Computed values

crystal	symmetry	method	remark	result
tetragonal Al<sub>3</sub>Ga<sub>4</sub>MgCa<sub>2</sub>	P-4m2, No. 115	r2SCAN	-	density 3.74 g/cm³
Rh4Si3Sb	Pm	r2SCAN	-	elastic constant (C46) -0.7 GPa
Ta4SiTe4	Pbam	r2SCAN+rVV10	-	colour CIELAB (L*) 69; colour CIELAB (a*) 1; colour CIELAB (b*) 4; colour CIELAB (C*) 5
Sr2NiPd3Ga4	P-4m2	r2SCAN	-	interband ε2 (0.5 eV) 91; interband ε2 (0.75 eV) 55; interband ε2 (1 eV) 35; interband ε2 (1.25 eV) 24; interband ε2 (1.5 eV) 20; interband ε2 (2 eV) 11
hexagonal Au<sub>4</sub>PdSr	P-6m2, No. 187	r2SCAN	metallic, and in good metals electrons carry most of the heat	electronic thermal conductivity by Wiedemann Franz at 300 K 55 W/(m K); bulk over shear modulus 2.95; longitudinal sound speed 3.49 km/s; transverse sound speed 1.68 km/s; mean sound speed 1.89 km/s; Debye temperature 205 K; minimum lattice thermal conductivity 0.51 W/(m K)
orthorhombic Sn<sub>6</sub>GaMg<sub>5</sub>	Cmmm, No. 65	r2SCAN	-	elastic constant (C44) 11.8 GPa; elastic constant (C55) 9.3 GPa; elastic constant (C66) 14.1 GPa
orthorhombic Ga<sub>2</sub>Rh<sub>3</sub>Sc	Cmmm, No. 65	r2SCAN	-	volume 14.4 Å³ per atom
tetragonal BiSnAg<sub>2</sub>	P4/mmm, No. 123	r2SCAN	-	interband ε2 (3 eV) 14; interband ε2 (5 eV) 3.9
trigonal YCaRbBr<sub>6</sub>	P-31c, No. 163	HSE06	-	calculated band gap 5.80 eV
tetragonal Pd<sub>14</sub>NiMn	P4/mmm, No. 123	r2SCAN	-	mean Bader charge (Mn) 0.97 e; mean Bader charge (Ni) 0.39 e; mean Bader charge (Pd) -0.10 e
K2ScInI6	R3	r2SCAN+rVV10	-	nearest neighbours (Sc–I) 2.89 Å; nearest neighbours (In–I) 3.30 Å; nearest neighbours (K–I) 3.47 Å
trigonal Mn<sub>2</sub>PbCs<sub>3</sub>Br<sub>9</sub>	P-3m1, No. 164	r2SCAN+U+rVV10	-	electron density of states mass 0.38 m_e; effective density of conduction states at 300 K 6e+18 per cm³; distance to the next conduction band of its spin 0.64 eV; hole mass 1.4 m_e; hole density of states mass 2.3 m_e; effective density of valence states at 300 K 8.7e+19 per cm³
LaNi5Al7	Imm2	r2SCAN	-	permittivity at 633 nm (ε1) -0.07; permittivity at 633 nm (ε2) 17
SrAuZn3	I4mm	r2SCAN	-	colour CIELAB (L*) 89; colour CIELAB (a*) 0.00; colour CIELAB (b*) 4; colour CIELAB (C*) 4
monoclinic YSmRb<sub>2</sub>Se<sub>4</sub>	P2/m, No. 10	r2SCAN+rVV10	-	hole mass (along b) 0.53 m_e; hole mass (along a) 0.53 m_e; hole mass (normal to the ab plane) 3.3 m_e
orthorhombic In<sub>4</sub>MgCa	Immm, No. 71	r2SCAN	-	interband ε2 (3 eV) 11; interband ε2 (5 eV) 3.5